| Crystal | Space group | Case | Functional | Remark | Result |
|---|---|---|---|---|---|
| hexagonal Pd₆Te₅Se | #189 | - | r²SCAN | - | cell volume per atom 21 A^3/atom |
| rhombohedral La₂YMg₂ | #166 | - | r²SCAN | - | net spin moment 0.0 μB/atom |
| rhombohedral ZrIBr | #160 | - | r²SCAN | - | net spin moment 0.0 μB/atom |
| rhombohedral BiSb₂As | #160 | - | r2SCAN+rVV10 | - | cell volume per atom 30 A^3/atom |
| monoclinic Pb₂Y₃SbTe₈ | #12 | - | r2SCAN+rVV10 | without LO-TO splitting | highest-frequency Γ mode without LO–TO splitting 175 1/cm |
| Al2CS | P-3m1 | - | HSE | - | cell volume per atom 17 A^3/atom |
| rhombohedral LiGaGeSi₄As₂ | #160 | - | r2SCAN+rVV10 | - | shear modulus G 35 GPa; Young's modulus (Y) 88 GPa |
| TaW3 | Immm | - | r²SCAN | - | bulk elastic modulus 290 GPa |
| HgZn3 | Pnma | - | r²SCAN | - | formation energy per atom 0.1 eV per atom |
| (102)-oriented tetragonal Cu₂HgSnTe₄ surface | #121 | - | r²SCAN | - | surface formation energy 0.3 J/m² |
| Ca5Y3Cu8O16 | P4/mmm | - | r²SCAN | - | density 5.45 g/cm³; ΔE vs. competing phases 87 meV per atom; atomisation energy per atom 5.26 eV per atom; N(E_F) 0.15 per eV per atom |
| AuAt | F-43m | - | r2SCAN+rVV10 | - | density 9.43 g/cm³; ΔE vs. competing phases 247 meV per atom; N(E_F) 0.02 per eV per atom |
| orthorhombic Pt₄ZnSi₃ | #31 | - | GGA-PBEsol | - | shear modulus G 75 GPa; Young's modulus (Y) 199 GPa |
| orthorhombic NiB₄O₇ | #40 | - | r2SCAN+U | - | shear modulus G 154 GPa; Young's modulus (Y) 373 GPa |
| triclinic CsNiO₂ | #2 | temperature: 300 | Boltzmann equation in r2SCAN+U | - | mean phonon Γ/ω at 300 K (r2SCAN+U BTE) 2.30 %; proportion of κ_lat due to intermode phonon tunnelling at 300 K (Boltzmann transport, r²SCAN+U) 22.17 % |
| cubic K₃CuO | #221 | - | HSE | - | calculated direct band gap 1.56 eV |
| tetragonal La₂NiN₂ | #139 | - | r²SCAN | - | net spin moment 0.0 μB/atom |
| tetragonal ordered Mg₀.₂₅Zn₁.₇₅PdO₃ | #115 | - | r²SCAN | - | bulk elastic modulus 157 GPa |
| (110)-oriented monoclinic Bi₂Cu₃PdO₇ surface | #10 | - | r²SCAN | - | surface formation energy 0.8 J/m² |
| KPdF5 | P212121 | wavelength: 193 | HSE | - | real part of the complex refractive index at 193 nm from HSE06 bands 2.28; HSE06 birefringence at 193 nm 0.128 |
| BeAlAsSe | R3m | - | HSE | - | valence-band N_v*K* at the HSE06 level 1.2; minimum effective mass of holes over all directions at the HSE06 level 0.31 m0; HSE06 hole effective mass along the heaviest direction 2.01 m0; smallest HSE06-calculated vertical energy distance from the hole band to the next band near the VB edge 0.16 eV; assured HSE06 complexity factor for holes 1.2; assured hole DOS mass m_dh calculated with the HSE06 hybrid functional 0.50 m0 |
| W2SiSe4S2 | P-3m1 | - | r2SCAN+rVV10 | - | net spin moment 0.0 μB/atom |
| monoclinic YFe₃RhAs₁₂ | #11 | - | r²SCAN | - | density 7.23 g/cm³; ΔE vs. competing phases 25 meV per atom; atomisation energy per atom 3.79 eV per atom |
| tetragonal LiNbGa₂ | #123 | spin-orbit: if heavy | phonons alone in r2SCAN, at 300 K | - | phonon-limited electrical resistivity at 300 K 10.43 micro-ohm cm; r2SCAN electron mean free path at 300 K, including any spin-orbit correction 18.5 nm |